Calculated properties

| Crystal | System | Method | Remark | r(I···H) of the scissile bond in the transition structure [Å] | abs(ν_imag) at the TS, rigid slab [cm⁻¹] | net adsorbate charge at the transition state from Bader analysis [e] | ZPE(TS) − ZPE(reactant state) [eV] |
|---|---|---|---|---|---|---|---|
| reaction HI* → H* + I* on Ir(111) precovered with 1.9 (MeCp) per nm² | supercell area of 1.61 nm² | rev-vdW-DF2 | the saddle is mainly another motion than the bond's breaking | 1.68 | 391 | 0.15 | -0.02 |